Calculated properties

| Crystal | Symmetry | System | Functional | Remark | Result |
|---|---|---|---|---|---|
| double perovskite MnMoO₆Sr₂ (101̄) surface | P2₁/c, monoclinic | outermost layer O, subsurface O and O, from the bulk band edges | r2SCAN+U | - | electron affinity 3.78 eV |
| Zn₂SnSe₄ (zinc tin selenide) | I4̄, tetragonal | point defect Hᵢ | hybrid DFT (HSE06) | further charges may be stable | transition level above valence band (+1/-1) 1.68 eV; transition level below conduction band (+1/-1) 0.09 eV |